Calculated properties

Rb2PbAc6SnTe6 (space group Fm-3m, no. 225) by r2SCAN+rVV10, harmonic → min ω_opt(Γ) (r2SCAN, < 0 if imaginary) 39 cm^-1, highest Γ-point phonon frequency without LO-TO splitting (r2SCAN) 140 cm^-1, lowest phonon frequency at cell-doubling wave vectors from r2SCAN (negative values denote imaginary modes) 29 cm^-1, wavenumber of the largest imaginary mode at the r²SCAN level (written as negative, 0 if absent) 0 cm^-1, maximum phonon wavenumber at the r2SCAN level 140 cm^-1, average phonon frequency (r2SCAN) 85 cm^-1
AlCrO4F (space group Pnna, no. 52) by r2SCAN+rVV10 → computed minimum direct band gap 2.82 eV